When B2 ScIr in Pm-3m (r2SCAN structure) is calculated with PBEsol + Boltzmann transport with a constant mean free path (remark: the same calculation in r2SCAN missed its lab check), the low-field ordinary Hall constant at 295 K (positive if hole-like) is 2.14 ×10⁻¹⁰ m³/C.
When tetragonal YNi2Si2 in I4/mmm, tetragonal (r2SCAN structure) is calculated with LAK + Boltzmann transport with a constant mean free path (remark: the same calculation in r2SCAN missed its lab check; the mean Hall coefficient's sign depends on the scattering that is assumed), the ordinary low-field Hall coefficient RH for B ∥ a at 295 K (negative for electrons) is 0.339 ×10⁻¹⁰ m³/C, the weak-field ordinary Hall constant at 295 K for a c-axis field (positive if hole-like) is -1.25 ×10⁻¹⁰ m³/C and the direction-averaged ordinary low-field Hall coefficient RH at 295 K (negative for electrons) is -0.190 ×10⁻¹⁰ m³/C.
When cubic LiMgAuSn in F-43m, cubic (r2SCAN structure) is calculated with HSE06 + Boltzmann transport with a constant relaxation time (remark: the same calculation in r2SCAN missed its lab check on Hall coefficients for a constant mean free path; the lattice has imaginary phonons at 295 K in one or more functionals), the low-field ordinary Hall constant at 295 K (positive if hole-like) is 10.9 ×10⁻¹⁰ m³/C.
When S-phase Al2CuMg (r2SCAN structure, axes a < c < b) is calculated with PBEsol + Boltzmann transport with a constant relaxation time (remark: the same calculation in r2SCAN missed its lab check on Hall coefficients for a constant mean free path), the ordinary low-field Hall coefficient RH for B ∥ a at 295 K (negative for electrons) is 1.10 ×10⁻¹⁰ m³/C, the ordinary RH (B ∥ b, B → 0, 295 K) is 1.70 ×10⁻¹⁰ m³/C, the weak-field ordinary Hall constant at 295 K for a c-axis field (positive if hole-like) is 2.23 ×10⁻¹⁰ m³/C and the direction-averaged ordinary low-field Hall coefficient RH at 295 K (negative for electrons) is 1.68 ×10⁻¹⁰ m³/C.
We ran HSE06 + Boltzmann transport with a constant relaxation time on tetragonal TaSiAs in P4/nmm, tetragonal (r2SCAN structure) (remark: the same calculation in r2SCAN missed its lab check on Hall coefficients for a constant mean free path; the mean Hall coefficient's sign depends on the scattering that is assumed) and found that its ordinary low-field Hall coefficient RH for B ∥ a at 295 K (negative for electrons) is -3.49 ×10⁻¹⁰ m³/C, its weak-field ordinary Hall constant at 295 K for a c-axis field (positive if hole-like) is -4.38 ×10⁻¹⁰ m³/C and its direction-averaged ordinary low-field Hall coefficient RH at 295 K (negative for electrons) is -3.79 ×10⁻¹⁰ m³/C.
When Ca3Rh8B6 in Fmmm (r2SCAN structure, axes a < b < c) is calculated with PBEsol + Boltzmann transport with a constant mean free path (remark: the same calculation in r2SCAN missed its lab check), the ordinary low-field Hall coefficient RH for B ∥ a at 295 K (negative for electrons) is 7.39 ×10⁻¹⁰ m³/C, the ordinary RH (B ∥ b, B → 0, 295 K) is 1.50 ×10⁻¹⁰ m³/C, the weak-field ordinary Hall constant at 295 K for a c-axis field (positive if hole-like) is 1.38 ×10⁻¹⁰ m³/C and the direction-averaged ordinary low-field Hall coefficient RH at 295 K (negative for electrons) is 3.42 ×10⁻¹⁰ m³/C.
We ran PBEsol + Boltzmann transport with a constant relaxation time on orthorhombic Lu2Au in Pnma, orthorhombic (r2SCAN structure, axes b < a < c) (remark: the same calculation in r2SCAN missed its lab check on Hall coefficients for a constant mean free path; the mean Hall coefficient's sign depends on the scattering that is assumed) and found that its ordinary low-field Hall coefficient RH for B ∥ a at 295 K (negative for electrons) is 12.8 ×10⁻¹⁰ m³/C, its ordinary RH (B ∥ b, B → 0, 295 K) is -13.7 ×10⁻¹⁰ m³/C, its weak-field ordinary Hall constant at 295 K for a c-axis field (positive if hole-like) is 6.62 ×10⁻¹⁰ m³/C and its direction-averaged ordinary low-field Hall coefficient RH at 295 K (negative for electrons) is 1.89 ×10⁻¹⁰ m³/C.
When MgIn in P4/mmm (r2SCAN structure) is calculated with HSE06 + Boltzmann transport with a constant relaxation time (remark: the same calculation in r2SCAN missed its lab check on Hall coefficients for a constant mean free path; the mean Hall coefficient's sign depends on the scattering that is assumed), the ordinary low-field Hall coefficient RH for B ∥ a at 295 K (negative for electrons) is -0.255 ×10⁻¹⁰ m³/C, the weak-field ordinary Hall constant at 295 K for a c-axis field (positive if hole-like) is -0.059 ×10⁻¹⁰ m³/C and the direction-averaged ordinary low-field Hall coefficient RH at 295 K (negative for electrons) is -0.190 ×10⁻¹⁰ m³/C.
When rock-salt ZrN in Fm-3m (r2SCAN structure) is calculated with LAK + Boltzmann transport with a constant relaxation time (remark: the same calculation in r2SCAN missed its lab check on Hall coefficients for a constant mean free path), the low-field ordinary Hall constant at 295 K (positive if hole-like) is -1.26 ×10⁻¹⁰ m³/C.
When hexagonal HfIrSn in P-62m, hexagonal (r2SCAN structure) is calculated with PBEsol + Boltzmann transport with a constant mean free path (remark: the same calculation in r2SCAN missed its lab check; so anisotropic that a polycrystal's value can lie far from the mean; numerically unsure, as it hardly conducts in one direction), the ordinary low-field Hall coefficient RH for B ∥ a at 295 K (negative for electrons) is 17.9 ×10⁻¹⁰ m³/C, the weak-field ordinary Hall constant at 295 K for a c-axis field (positive if hole-like) is 61.2 ×10⁻¹⁰ m³/C and the direction-averaged ordinary low-field Hall coefficient RH at 295 K (negative for electrons) is 32.3 ×10⁻¹⁰ m³/C.
When hexagonal LaPdHg in P-62m, hexagonal (r2SCAN structure) is calculated with HSE06 + Boltzmann transport with a constant mean free path (remark: the same calculation in r2SCAN missed its lab check), the ordinary low-field Hall coefficient RH for B ∥ a at 295 K (negative for electrons) is 0.896 ×10⁻¹⁰ m³/C, the weak-field ordinary Hall constant at 295 K for a c-axis field (positive if hole-like) is -2.44 ×10⁻¹⁰ m³/C and the direction-averaged ordinary low-field Hall coefficient RH at 295 K (negative for electrons) is -0.214 ×10⁻¹⁰ m³/C.
When alpha-LuAlB4 (r2SCAN structure, axes c < a < b) is calculated with r²SCAN + Boltzmann transport with a constant relaxation time (remark: this method missed its lab check on Hall coefficients for a constant mean free path; the mean Hall coefficient's sign depends on the scattering that is assumed; so anisotropic that a polycrystal's value can lie far from the mean), the ordinary low-field Hall coefficient RH for B ∥ a at 295 K (negative for electrons) is 4.27 ×10⁻¹⁰ m³/C, the ordinary RH (B ∥ b, B → 0, 295 K) is -1.99 ×10⁻¹⁰ m³/C, the weak-field ordinary Hall constant at 295 K for a c-axis field (positive if hole-like) is -7.73 ×10⁻¹⁰ m³/C and the direction-averaged ordinary low-field Hall coefficient RH at 295 K (negative for electrons) is -1.82 ×10⁻¹⁰ m³/C.
We ran HSE06 + Boltzmann transport with a constant relaxation time on Pd7Se2 in P21/c (r2SCAN structure, axes b < a < c) (remark: the same calculation in r2SCAN missed its lab check on Hall coefficients for a constant mean free path; the mean Hall coefficient's sign depends on the scattering that is assumed) and found that its direction-averaged ordinary low-field Hall coefficient RH at 295 K (negative for electrons) is 0.642 ×10⁻¹⁰ m³/C.
We ran PBEsol + Boltzmann transport with electron-phonon scattering on tetragonal Zr2Cd in I4/mmm, tetragonal (remark: the same calculation in r2SCAN missed its lab check on Hall coefficients for a constant mean free path) and found that its ordinary low-field Hall coefficient RH for B ∥ a at 295 K (negative for electrons) is 6.01 ×10⁻¹⁰ m³/C, its weak-field ordinary Hall constant at 295 K for a c-axis field (positive if hole-like) is -0.647 ×10⁻¹⁰ m³/C, its direction-averaged ordinary low-field Hall coefficient RH at 295 K (negative for electrons) is 3.79 ×10⁻¹⁰ m³/C and its 295 K Hall mobility calculated from directional means (phonon scattering only) is 14 cm²/Vs.
When TlTe in I4/mcm (r2SCAN structure) is calculated with HSE06 + Boltzmann transport with a constant mean free path (remark: the same calculation in r2SCAN missed its lab check; without dispersion, so weakly bound layers or chains may lie too far apart; a component's sign depends on the scattering that is assumed; so anisotropic that a polycrystal's value can lie far from the mean), the ordinary low-field Hall coefficient RH for B ∥ a at 295 K (negative for electrons) is 18.2 ×10⁻¹⁰ m³/C, the weak-field ordinary Hall constant at 295 K for a c-axis field (positive if hole-like) is 28.6 ×10⁻¹⁰ m³/C and the direction-averaged ordinary low-field Hall coefficient RH at 295 K (negative for electrons) is 21.6 ×10⁻¹⁰ m³/C.
We ran PBEsol + Boltzmann transport with a constant relaxation time on monoclinic Sc3RhC4 in C2/m, monoclinic (r2SCAN structure, axes c < a < b) (remark: the same calculation in r2SCAN missed its lab check on Hall coefficients for a constant mean free path; so anisotropic that a polycrystal's value can lie far from the mean) and found that its direction-averaged ordinary low-field Hall coefficient RH at 295 K (negative for electrons) is 12.1 ×10⁻¹⁰ m³/C.
When L21 Cu2TiIn is calculated with PBEsol + Boltzmann transport with electron-phonon scattering (remark: the same calculation in r2SCAN missed its lab check on Hall coefficients for a constant mean free path), the low-field ordinary Hall constant at 295 K (positive if hole-like) is -2.31 ×10⁻¹⁰ m³/C and the phonon-limited μH(295 K) is 12 cm²/Vs.
We ran RPBE + Boltzmann transport with electron-phonon scattering on CsCl-type CaPd in Pm-3m, cubic (remark: the same calculation in r2SCAN missed its lab check on Hall coefficients for a constant mean free path) and found that its low-field ordinary Hall constant at 295 K (positive if hole-like) is -3.56 ×10⁻¹⁰ m³/C and its phonon-limited μH(295 K) is 45 cm²/Vs.
When tetragonal RbIn4 in I4/mmm, tetragonal (r2SCAN structure) is calculated with PBEsol + Boltzmann transport with a constant mean free path (remark: the same calculation in r2SCAN missed its lab check; a component's sign depends on the scattering that is assumed; so anisotropic that a polycrystal's value can lie far from the mean), the ordinary low-field Hall coefficient RH for B ∥ a at 295 K (negative for electrons) is 4.18 ×10⁻¹⁰ m³/C, the weak-field ordinary Hall constant at 295 K for a c-axis field (positive if hole-like) is 1.66 ×10⁻¹⁰ m³/C and the direction-averaged ordinary low-field Hall coefficient RH at 295 K (negative for electrons) is 3.34 ×10⁻¹⁰ m³/C.
When hexagonal YAuSn in P63mc, hexagonal (r2SCAN structure) is calculated with r²SCAN with spin–orbit coupling + Boltzmann transport with a constant mean free path (remark: the same calculation in r2SCAN missed its lab check; the mean Hall coefficient's sign depends on the scattering that is assumed), the ordinary low-field Hall coefficient RH for B ∥ a at 295 K (negative for electrons) is -73.6 ×10⁻¹⁰ m³/C, the weak-field ordinary Hall constant at 295 K for a c-axis field (positive if hole-like) is 39.6 ×10⁻¹⁰ m³/C and the direction-averaged ordinary low-field Hall coefficient RH at 295 K (negative for electrons) is -35.9 ×10⁻¹⁰ m³/C.
When Pt2Si3 in P63/mmc (r2SCAN structure) is calculated with HSE06 + Boltzmann transport with a constant relaxation time (remark: the same calculation in r2SCAN missed its lab check on Hall coefficients for a constant mean free path), the ordinary low-field Hall coefficient RH for B ∥ a at 295 K (negative for electrons) is 3.52 ×10⁻¹⁰ m³/C, the weak-field ordinary Hall constant at 295 K for a c-axis field (positive if hole-like) is 1.27 ×10⁻¹⁰ m³/C and the direction-averaged ordinary low-field Hall coefficient RH at 295 K (negative for electrons) is 2.77 ×10⁻¹⁰ m³/C.
When orthorhombic hafnium diarsenide in Pnma, orthorhombic (r2SCAN structure, axes b < a < c) is calculated with r²SCAN with spin–orbit coupling + Boltzmann transport with a constant mean free path (remark: the same calculation in r2SCAN missed its lab check; a component's sign depends on the scattering that is assumed; so anisotropic that a polycrystal's value can lie far from the mean), the ordinary low-field Hall coefficient RH for B ∥ a at 295 K (negative for electrons) is 54.2 ×10⁻¹⁰ m³/C, the ordinary RH (B ∥ b, B → 0, 295 K) is -60.7 ×10⁻¹⁰ m³/C, the weak-field ordinary Hall constant at 295 K for a c-axis field (positive if hole-like) is -4.53 ×10⁻¹⁰ m³/C and the direction-averaged ordinary low-field Hall coefficient RH at 295 K (negative for electrons) is -3.69 ×10⁻¹⁰ m³/C.
We ran r²SCAN with spin–orbit coupling + Boltzmann transport with a constant relaxation time on cubic LiNi2Sn in Fm-3m, cubic (r2SCAN structure) (remark: the same calculation in r2SCAN missed its lab check on Hall coefficients for a constant mean free path; the lattice has imaginary phonons at 295 K in one or more functionals) and found that its low-field ordinary Hall constant at 295 K (positive if hole-like) is 0.299 ×10⁻¹⁰ m³/C.
When Hf3P2 in Pnma (r2SCAN structure, axes b < c < a) is calculated with HSE06 + Boltzmann transport with a constant relaxation time (remark: the same calculation in r2SCAN missed its lab check on Hall coefficients for a constant mean free path), the ordinary low-field Hall coefficient RH for B ∥ a at 295 K (negative for electrons) is -10.3 ×10⁻¹⁰ m³/C, the ordinary RH (B ∥ b, B → 0, 295 K) is -33.0 ×10⁻¹⁰ m³/C, the weak-field ordinary Hall constant at 295 K for a c-axis field (positive if hole-like) is -2.35 ×10⁻¹⁰ m³/C and the direction-averaged ordinary low-field Hall coefficient RH at 295 K (negative for electrons) is -15.2 ×10⁻¹⁰ m³/C.
We ran LAK + Boltzmann transport with a constant mean free path on tetragonal BaIrGe3 in I4mm, tetragonal (r2SCAN structure) (remark: the same calculation in r2SCAN missed its lab check; the mean Hall coefficient's sign depends on the scattering that is assumed) and found that its ordinary low-field Hall coefficient RH for B ∥ a at 295 K (negative for electrons) is -1.27 ×10⁻¹⁰ m³/C, its weak-field ordinary Hall constant at 295 K for a c-axis field (positive if hole-like) is 2.26 ×10⁻¹⁰ m³/C and its direction-averaged ordinary low-field Hall coefficient RH at 295 K (negative for electrons) is -0.096 ×10⁻¹⁰ m³/C.
We ran HSE06 + Boltzmann transport with a constant mean free path on KNb4O5F in P4/mmm (r2SCAN structure) (remark: the same calculation in r2SCAN missed its lab check; a component's sign depends on the scattering that is assumed; so anisotropic that a polycrystal's value can lie far from the mean) and found that its ordinary low-field Hall coefficient RH for B ∥ a at 295 K (negative for electrons) is -4.04 ×10⁻¹⁰ m³/C, its weak-field ordinary Hall constant at 295 K for a c-axis field (positive if hole-like) is 0.322 ×10⁻¹⁰ m³/C and its direction-averaged ordinary low-field Hall coefficient RH at 295 K (negative for electrons) is -2.58 ×10⁻¹⁰ m³/C.
When cubic RhBe in Pm-3m, cubic (r2SCAN structure) is calculated with LAK + Boltzmann transport with a constant mean free path (remark: the same calculation in r2SCAN missed its lab check), the low-field ordinary Hall constant at 295 K (positive if hole-like) is 1.42 ×10⁻¹⁰ m³/C.
We ran r²SCAN + Boltzmann transport with a constant mean free path on Hf5Pd9P7 in Amm2 (r2SCAN structure, axes a < c < b) (remark: this method missed its lab check; the bands' parts of the mean Hall coefficient nearly cancel, so unequal scattering could change even its sign; so anisotropic that a polycrystal's value can lie far from the mean) and found that its ordinary low-field Hall coefficient RH for B ∥ a at 295 K (negative for electrons) is -12.4 ×10⁻¹⁰ m³/C, its ordinary RH (B ∥ b, B → 0, 295 K) is 5.32 ×10⁻¹⁰ m³/C, its weak-field ordinary Hall constant at 295 K for a c-axis field (positive if hole-like) is 19.4 ×10⁻¹⁰ m³/C and its direction-averaged ordinary low-field Hall coefficient RH at 295 K (negative for electrons) is 4.11 ×10⁻¹⁰ m³/C.
We ran r²SCAN with spin–orbit coupling + Boltzmann transport with a constant relaxation time on hexagonal Na2CdSn in P63/mmc, hexagonal (r2SCAN structure) (remark: the same calculation in r2SCAN missed its lab check on Hall coefficients for a constant mean free path; its Fermi surface is small, so slight doping could change this greatly; so anisotropic that a polycrystal's value can lie far from the mean) and found that its ordinary low-field Hall coefficient RH for B ∥ a at 295 K (negative for electrons) is -303 ×10⁻¹⁰ m³/C, its weak-field ordinary Hall constant at 295 K for a c-axis field (positive if hole-like) is 156 ×10⁻¹⁰ m³/C and its direction-averaged ordinary low-field Hall coefficient RH at 295 K (negative for electrons) is -150 ×10⁻¹⁰ m³/C.
We ran r²SCAN + Boltzmann transport with a constant mean free path on Nb2SnC MAX phase in P63/mmc (r2SCAN structure) (remark: this method missed its lab check; a component's sign depends on the scattering that is assumed) and found that its ordinary low-field Hall coefficient RH for B ∥ a at 295 K (negative for electrons) is -3.45 ×10⁻¹⁰ m³/C, its weak-field ordinary Hall constant at 295 K for a c-axis field (positive if hole-like) is 0.793 ×10⁻¹⁰ m³/C and its direction-averaged ordinary low-field Hall coefficient RH at 295 K (negative for electrons) is -2.04 ×10⁻¹⁰ m³/C.
When orthorhombic TaReSi in Ima2, orthorhombic (r2SCAN structure, axes c < a < b) is calculated with r²SCAN + Boltzmann transport with a constant mean free path (remark: this method missed its lab check; the bands' parts of the mean Hall coefficient nearly cancel, so unequal scattering could change even its sign), the ordinary low-field Hall coefficient RH for B ∥ a at 295 K (negative for electrons) is 9.88 ×10⁻¹⁰ m³/C, the ordinary RH (B ∥ b, B → 0, 295 K) is -12.1 ×10⁻¹⁰ m³/C, the weak-field ordinary Hall constant at 295 K for a c-axis field (positive if hole-like) is 2.98 ×10⁻¹⁰ m³/C and the direction-averaged ordinary low-field Hall coefficient RH at 295 K (negative for electrons) is 0.250 ×10⁻¹⁰ m³/C.
When La3Pd4Si4 in Immm (r2SCAN structure, axes a < b < c) is calculated with LAK + Boltzmann transport with a constant relaxation time (remark: the same calculation in r2SCAN missed its lab check on Hall coefficients for a constant mean free path; so anisotropic that a polycrystal's value can lie far from the mean), the ordinary low-field Hall coefficient RH for B ∥ a at 295 K (negative for electrons) is 3.40 ×10⁻¹⁰ m³/C, the ordinary RH (B ∥ b, B → 0, 295 K) is 2.27 ×10⁻¹⁰ m³/C, the weak-field ordinary Hall constant at 295 K for a c-axis field (positive if hole-like) is -2.07 ×10⁻¹⁰ m³/C and the direction-averaged ordinary low-field Hall coefficient RH at 295 K (negative for electrons) is 1.20 ×10⁻¹⁰ m³/C.